{"formula": "1T-SnSSe", "case": "biaxially strained by -0.75% in the (0001) plane", "xc": "PBE+D3(BJ)", "a [Å]": 3.726, "lattice constant c [Å]": 5.951, "D_calc [g/cm³]": 5.332, "mean nearest-neighbour (NN) spacing [Å]": 2.635, "minimum distance from Se to its nearest neighbors [Å]": 2.693, "maximum first-shell Se–neighbour separation r_max [Å]": 2.693}
{"formula": "NbWMoNi", "sg": "F-43m, no. 216", "xc": "MACE-MPA-0 (machine-learned potential)", "minimum optical phonon frequency ω_min at the Γ point (imaginary modes negative) [cm-1]": 117.6}
{"formula": "HfWO5", "sg": "Pmn21, no. 31", "case": "(010) in-plane biaxial strain of +2%, no out-of-plane cell relaxation", "xc": "DFT-PBE", "electron effective mass [mₑ]": 0.76}
{"formula": "Ag2Li2Ta3NbO12", "sg": "R3", "case": "-0.8% biaxial strain in the (0001) plane", "xc": "PET-OMat-S (machine-learned potential)", "ΔE vs. the undeformed cell [meV per atom]": 0.977, "direction-averaged in-plane stress σip (positive for tension) [GPa]": -1.645}